Simulation summary

clean hexagonal La2O3(0001) after uptake of 11.6 HCl/nm², periodic surface cell, 1.20 nm² in area
functional: r2SCAN+rVV10
remark: a rebuilt layer, which a real surface needn't reach; from a provisional projection
mean Cl-La ICOHP (added Cl bonded to 2 La): -2.52 eV
mean Cl-La bond order ICOBI (added Cl bonded to 2 La): 0.40